Within DFT (r2SCAN), an O atom (bonded to 1 Ga and 3 Zn; 2.44 Å from the defect) at an O vacancy holding two H (charge +2; as one H on metal and a hydroxyl; the missing O was bonded to 2 Ga and 1 Zn; nearest metals Ga at 1.7 Å, Zn at 2.0 Å, Ga at 2.5 Å, Zn at 2.9 Å and Ga at 3.1 Å) in amorphous gallium zinc oxide with an atomic Ga:Zn ratio of 2:1 (remark: not checked against measurements; a learned potential made the glass; includes a lasting rearrangement of the glass; without the cell's charged background, about 0.2 eV higher per unit of positive charge; with the core hole its sign may differ) is found to have an initial-state ΔBE(O 1s) vs. the O mean in the defect-free film of 0.44 eV and an initial-state contribution to the O 1s binding energy shift, referenced to the same atom with no defect present of 0.38 eV.
Within DFT (r2SCAN), an O atom (bonded to 2 In and 2 Zn; 3.68 Å from the defect) (the higher in shift of 2 such) at interstitial H (charge -1; as a hydroxyl; nearest metals Zn at 2.5 Å, Zn at 2.8 Å, In at 2.8 Å, In at 2.8 Å and Zn at 2.8 Å) in amorphous InGaZnO_x (In/Ga/Zn molar ratio 5/1/3) (remark: not checked against measurements; a learned potential made the glass; it may ionize in a larger cell; metals trap two of the electrons, and in HSE06 such forms are almost never as stable as charge +1; includes a lasting rearrangement of the glass; without the cell's charged background, about 0.2 eV higher per unit of positive charge; with the core hole its sign may differ) is found to have an initial-state ΔBE(O 1s) vs. the O mean in the defect-free film of 0.60 eV and an initial-state contribution to the O 1s binding energy shift, referenced to the same atom with no defect present of 0.26 eV.
Within DFT (r2SCAN), an O atom (bonded to 2 In and 2 Zn; 3.06 Å from the defect) at interstitial H (charge +1; as a hydroxyl; nearest metals Zn at 2.3 Å, Zn at 2.4 Å, In at 2.5 Å, In at 2.7 Å and Zn at 2.9 Å) in amorphous indium zinc oxide with an atomic In:Zn ratio of 1:5 (remark: not checked against measurements; a learned potential made the glass; without the cell's charged background, about 0.2 eV higher per unit of positive charge; with the core hole its sign may differ) is found to have an initial-state ΔBE(O 1s) vs. the O mean in the defect-free film of 0.14 eV and an initial-state contribution to the O 1s binding energy shift, referenced to the same atom with no defect present of -0.02 eV.
An O atom (bonded to 2 In and 2 Zn; 2.93 Å from the defect) at interstitial H (charge +1; as a hydroxyl; nearest metals Zn at 2.4 Å, In at 2.5 Å, Zn at 2.5 Å, In at 2.6 Å and Zn at 2.7 Å) in amorphous In-Ga-Zn oxide (In:Ga:Zn = 1:1:4) was studied in DFT (r2SCAN) (remark: not checked against measurements; a learned potential made the glass; includes a lasting rearrangement of the glass; without the cell's charged background, about 0.2 eV higher per unit of positive charge; with the core hole its sign may differ), where its initial-state ΔBE(O 1s) vs. the O mean in the defect-free film equals -0.24 eV and its initial-state contribution to the O 1s binding energy shift, referenced to the same atom with no defect present equals -0.02 eV.
Within DFT (r2SCAN), an O atom (bonded to 2 Ga and 1 Zn; 3.59 Å from the defect) at interstitial H (charge -1; as a hydroxyl; nearest metals Zn at 2.6 Å, Zn at 2.7 Å, In at 3.0 Å, Ga at 3.5 Å and In at 3.8 Å) in amorphous InGaZnO4 with a low mass density of 4.75 g cm⁻³ (remark: not checked against measurements; a learned potential made the glass; the structure isn't a minimum in HSE06; metals trap two of the electrons, and in HSE06 such forms are almost never as stable as charge +1; includes a lasting rearrangement of the glass; without the cell's charged background, about 0.2 eV higher per unit of positive charge; with the core hole its sign may differ) is found to have an initial-state ΔBE(O 1s) vs. the O mean in the defect-free film of 0.14 eV and an initial-state contribution to the O 1s binding energy shift, referenced to the same atom with no defect present of -0.07 eV.
Within DFT (r2SCAN), an O atom (bonded to 2 In and 1 Ga; 2.36 Å from the defect) at interstitial H (charge -1; as a hydroxyl; nearest metals Ga at 2.3 Å, In at 2.5 Å, In at 2.5 Å, In at 2.8 Å and Ga at 3.1 Å) in amorphous In-Ga oxide (In:Ga = 1:2) (remark: not checked against measurements; a learned potential made the glass; metals trap two of the electrons, and in HSE06 such forms are almost never as stable as charge +1; includes a lasting rearrangement of the glass; without the cell's charged background, about 0.2 eV higher per unit of positive charge; with the core hole its sign may differ) is found to have an initial-state ΔBE(O 1s) vs. the O mean in the defect-free film of -0.42 eV and an initial-state contribution to the O 1s binding energy shift, referenced to the same atom with no defect present of 0.47 eV.
An O atom (bonded to 3 Ga; 2.02 Å from the defect) at an O vacancy (charge +2; the missing O was bonded to 3 Ga; nearest metals Ga at 1.7 Å, Ga at 2.1 Å, Ga at 2.2 Å, Ga at 2.5 Å and Ga at 3.3 Å) in amorphous In-Ga oxide (In:Ga = 1:5) was studied in DFT (r2SCAN) (remark: not checked against measurements; a learned potential made the glass; without the cell's charged background, about 0.2 eV higher per unit of positive charge; with the core hole its sign may differ), where its initial-state ΔBE(O 1s) vs. the O mean in the defect-free film equals -0.44 eV and its initial-state contribution to the O 1s binding energy shift, referenced to the same atom with no defect present equals -0.52 eV.
An O atom (bonded to 1 In and 2 Ga; 2.85 Å from the defect) at interstitial H (charge -1; as H on metal; nearest metals In at 1.8 Å, In at 2.0 Å, In at 2.1 Å, Ga at 3.2 Å and In at 3.5 Å) in amorphous indium gallium oxide with an atomic In:Ga ratio of 2:1 was studied in DFT (r2SCAN) (remark: not checked against measurements; a learned potential made the glass; usually not the lowest form at this charge; without the cell's charged background, about 0.2 eV higher per unit of positive charge; with the core hole its sign may differ), where its initial-state ΔBE(O 1s) vs. the O mean in the defect-free film equals -0.42 eV and its initial-state contribution to the O 1s binding energy shift, referenced to the same atom with no defect present equals -0.04 eV.
An O atom (neighbours Ga at 1.81 Å (which has 4 O), Ga at 1.83 Å (4 O), Zn at 2.01 Å (4 O)) in amorphous Ga-Zn oxide (Ga:Zn = 1:2) (defect-free, quenched sample 3) was studied in DFT (r2SCAN) (remark: not checked against measurements; a learned potential made the glass), where its initial-state ΔBE(O 1s) vs. the O mean in the defect-free film equals -0.06 eV.
An O atom (bonded to 1 In, 1 Ga and 2 Zn; 3.80 Å from the defect) at interstitial H (charge +1; as a hydroxyl; nearest metals Zn at 2.3 Å, Ga at 2.5 Å, Ga at 2.6 Å, In at 2.6 Å and In at 2.9 Å) in amorphous InGaZnO_x (In/Ga/Zn molar ratio 2/1/3) was studied in DFT (r2SCAN) (remark: not checked against measurements; a learned potential made the glass; without the cell's charged background, about 0.2 eV higher per unit of positive charge; with the core hole its sign may differ), where its initial-state ΔBE(O 1s) vs. the O mean in the defect-free film equals -0.05 eV and its initial-state contribution to the O 1s binding energy shift, referenced to the same atom with no defect present equals 0.07 eV.
Within DFT (r2SCAN), an O atom (bonded to 3 Ga; 2.79 Å from the defect) at an O vacancy (charge +2; the missing O was bonded to 3 Ga; nearest metals Ga at 1.8 Å, Ga at 2.5 Å, Ga at 2.5 Å, Ga at 2.5 Å and Ga at 3.1 Å) in am-Ga2O3 (remark: not checked against measurements; a learned potential made the glass; includes a lasting rearrangement of the glass; without the cell's charged background, about 0.2 eV higher per unit of positive charge; with the core hole its sign may differ) is found to have an initial-state ΔBE(O 1s) vs. the O mean in the defect-free film of 0.49 eV and an initial-state contribution to the O 1s binding energy shift, referenced to the same atom with no defect present of 0.35 eV.
An O atom (bonded to 1 In and 3 Zn; 3.95 Å from the defect) at interstitial H (charge +1; as a hydroxyl; nearest metals Zn at 2.3 Å, Zn at 2.4 Å, In at 2.6 Å, In at 2.8 Å and In at 2.9 Å) in amorphous In-Zn oxide (In:Zn = 1:3) was studied in DFT (r2SCAN) (remark: not checked against measurements; a learned potential made the glass; without the cell's charged background, about 0.2 eV higher per unit of positive charge; with the core hole its sign may differ), where its initial-state ΔBE(O 1s) vs. the O mean in the defect-free film equals 0.18 eV and its initial-state contribution to the O 1s binding energy shift, referenced to the same atom with no defect present equals 0.23 eV.
An O atom (bonded to 3 In; to 4 In without the defect; 3.58 Å from the defect) at an O vacancy with one H 3.8 Å away (charge -1; as H on metal; the missing O was bonded to 3 In; the metals nearest to the vacant site are In at 1.8 Å, In at 1.9 Å, In at 2.2 Å, In at 3.5 Å and In at 3.5 Å) in am-In2O3 was studied in DFT (r2SCAN) (remark: not checked against measurements; a learned potential made the glass; it may ionize in a larger cell; metals trap two of the electrons, and in HSE06 such forms are almost never as stable as charge +1; without the cell's charged background, about 0.2 eV higher per unit of positive charge; with the core hole its sign may differ), where its initial-state ΔBE(O 1s) vs. the O mean in the defect-free film equals -0.20 eV and its initial-state contribution to the O 1s binding energy shift, referenced to the same atom with no defect present equals -0.26 eV.
An O atom (bonded to 2 Ga and 2 Zn; 2.88 Å from the defect) at an O vacancy (charge 0; the missing O was bonded to 2 Ga and 1 Zn; nearest metals Ga at 1.5 Å, Ga at 1.7 Å, Zn at 2.5 Å, Ga at 3.5 Å and Ga at 3.8 Å) in amorphous gallium zinc oxide with an atomic Ga:Zn ratio of 1:1 was studied in DFT (r2SCAN) (remark: not checked against measurements; a learned potential made the glass; with the core hole its sign may differ), where its initial-state ΔBE(O 1s) vs. the O mean in the defect-free film equals 0.18 eV and its initial-state contribution to the O 1s binding energy shift, referenced to the same atom with no defect present equals 0.14 eV.
An O atom (bonded to 2 In and 2 Zn; 2.84 Å from the defect) at interstitial H (charge -1; as H on metal; nearest metals Zn at 1.6 Å, Zn at 1.7 Å, Zn at 3.2 Å, Zn at 3.2 Å and Zn at 3.2 Å) in amorphous indium zinc oxide with an atomic In:Zn ratio of 1:2 was studied in DFT (r2SCAN) (remark: not checked against measurements; a learned potential made the glass; usually not the lowest form at this charge; without the cell's charged background, about 0.2 eV higher per unit of positive charge; with the core hole its sign may differ), where its initial-state ΔBE(O 1s) vs. the O mean in the defect-free film equals -0.44 eV and its initial-state contribution to the O 1s binding energy shift, referenced to the same atom with no defect present equals -0.51 eV.
An O atom (bonded to 2 In and 1 Ga; 3.83 Å from the defect) at an O vacancy (charge 0; the missing O was bonded to 3 In and 1 Zn; nearest metals Zn at 1.5 Å, In at 2.1 Å, In at 2.1 Å, In at 2.6 Å and In at 3.5 Å) in amorphous InGaZnO_x (In/Ga/Zn molar ratio 2/1/1) was studied in DFT (r2SCAN) (remark: not checked against measurements; a learned potential made the glass; it may ionize in a larger cell; with the core hole its sign may differ), where its initial-state ΔBE(O 1s) vs. the O mean in the defect-free film equals -0.03 eV and its initial-state contribution to the O 1s binding energy shift, referenced to the same atom with no defect present equals -0.04 eV.
Within DFT (r2SCAN), an O atom (bonded to 4 Zn; to 1 In and 4 Zn without the defect; 3.51 Å from the defect) at interstitial H (charge -1; as a hydroxyl; nearest metals Zn at 2.3 Å, Zn at 2.4 Å, Ga at 2.6 Å, Zn at 2.6 Å and In at 3.0 Å) in amorphous InGaZnO_x (In/Ga/Zn molar ratio 1/3/6) (remark: not checked against measurements; a learned potential made the glass; metals trap two of the electrons, and in HSE06 such forms are almost never as stable as charge +1; includes a lasting rearrangement of the glass; without the cell's charged background, about 0.2 eV higher per unit of positive charge; with the core hole its sign may differ) is found to have an initial-state ΔBE(O 1s) vs. the O mean in the defect-free film of -0.24 eV and an initial-state contribution to the O 1s binding energy shift, referenced to the same atom with no defect present of -0.64 eV.
Within DFT (r2SCAN), an O atom (bonded to 2 In and 2 Ga; 3.66 Å from the defect) at an O vacancy (charge 0; the missing O was bonded to 3 In and 1 Ga; nearest metals Ga at 1.6 Å, In at 2.0 Å, In at 2.6 Å, In at 2.6 Å and In at 3.6 Å) in amorphous In-Ga-Zn oxide (In:Ga:Zn = 3:2:1) (remark: not checked against measurements; a learned potential made the glass; with the core hole its sign may differ) is found to have an initial-state ΔBE(O 1s) vs. the O mean in the defect-free film of 0.21 eV and an initial-state contribution to the O 1s binding energy shift, referenced to the same atom with no defect present of 0.09 eV.
An O atom (bonded to 2 In and 1 Ga; to 3 In and 1 Ga without the defect; 2.99 Å from the defect) at interstitial H (charge +1; as a hydroxyl; nearest metals In at 2.8 Å, In at 2.9 Å, In at 2.9 Å, In at 3.0 Å and In at 3.0 Å) in amorphous InGaZnO_x (In/Ga/Zn molar ratio 10/1/1) was studied in DFT (r2SCAN) (remark: not checked against measurements; a learned potential made the glass; includes a lasting rearrangement of the glass; without the cell's charged background, about 0.2 eV higher per unit of positive charge; with the core hole its sign may differ), where its initial-state ΔBE(O 1s) vs. the O mean in the defect-free film equals 0.46 eV and its initial-state contribution to the O 1s binding energy shift, referenced to the same atom with no defect present equals -0.02 eV.
An O atom (bonded to 3 Ga and 1 Zn; 3.44 Å from the defect) at an O vacancy holding two H (charge 0; as two H on metals; the missing O was bonded to 3 Ga; nearest metals Ga at 1.8 Å, Ga at 2.1 Å, Ga at 2.2 Å, Ga at 3.1 Å and Zn at 3.4 Å) in amorphous gallium zinc oxide with an atomic Ga:Zn ratio of 5:1 was studied in DFT (r2SCAN) (remark: not checked against measurements; a learned potential made the glass; with the core hole its sign may differ), where its initial-state ΔBE(O 1s) vs. the O mean in the defect-free film equals 0.48 eV and its initial-state contribution to the O 1s binding energy shift, referenced to the same atom with no defect present equals 0.05 eV.
Within DFT (r2SCAN), an O atom (bonded to 1 In and 3 Ga; 3.17 Å from the defect) at an O vacancy (charge +2; the missing O was bonded to 1 In, 1 Ga and 1 Zn; nearest metals Zn at 2.2 Å, In at 2.4 Å, Ga at 2.7 Å, Ga at 3.2 Å and Ga at 3.8 Å) in amorphous InGaZnO_x (In/Ga/Zn molar ratio 1/4/1) (remark: not checked against measurements; a learned potential made the glass; without the cell's charged background, about 0.2 eV higher per unit of positive charge; with the core hole its sign may differ) is found to have an initial-state ΔBE(O 1s) vs. the O mean in the defect-free film of 0.47 eV and an initial-state contribution to the O 1s binding energy shift, referenced to the same atom with no defect present of 0.27 eV.
An O atom (bonded to 1 In, 1 Ga and 2 Zn; 2.81 Å from the defect) at interstitial H (charge -1; as a hydroxyl; nearest metals Ga at 2.3 Å, In at 2.7 Å, In at 2.8 Å, In at 3.1 Å and Ga at 3.2 Å) in amorphous InGaZnO_x (In/Ga/Zn molar ratio 2/3/1) was studied in DFT (r2SCAN) (remark: not checked against measurements; a learned potential made the glass; it may ionize in a larger cell; metals trap two of the electrons, and in HSE06 such forms are almost never as stable as charge +1; without the cell's charged background, about 0.2 eV higher per unit of positive charge; with the core hole its sign may differ), where its initial-state ΔBE(O 1s) vs. the O mean in the defect-free film equals 0.56 eV and its initial-state contribution to the O 1s binding energy shift, referenced to the same atom with no defect present equals -0.06 eV.
Within DFT (r2SCAN), an O atom (bonded to 1 In, 1 Ga and 2 Zn; 3.27 Å from the defect) at interstitial H (charge +1; as a hydroxyl; nearest metals Ga at 2.5 Å, Ga at 2.5 Å, Zn at 2.9 Å, In at 3.0 Å and In at 4.0 Å) in amorphous InGaZnO_x (In/Ga/Zn molar ratio 1/2/1) (remark: not checked against measurements; a learned potential made the glass; includes a lasting rearrangement of the glass; without the cell's charged background, about 0.2 eV higher per unit of positive charge; with the core hole its sign may differ) is found to have an initial-state ΔBE(O 1s) vs. the O mean in the defect-free film of 0.29 eV and an initial-state contribution to the O 1s binding energy shift, referenced to the same atom with no defect present of 0.18 eV.
An O atom (bonded to 2 In and 2 Zn; 3.96 Å from the defect) at two interstitial H from a split H2 (charge 0; as one H on metal and a hydroxyl; the metals nearest to either H are Zn at 1.7 Å, Zn at 1.8 Å, In at 2.7 Å, Zn at 2.7 Å and Zn at 2.7 Å) in amorphous InGaZnO_x (In/Ga/Zn molar ratio 5/1/6) was studied in DFT (r2SCAN) (remark: not checked against measurements; a learned potential made the glass; with the core hole its sign may differ), where its initial-state ΔBE(O 1s) vs. the O mean in the defect-free film equals -0.31 eV and its initial-state contribution to the O 1s binding energy shift, referenced to the same atom with no defect present equals -0.17 eV.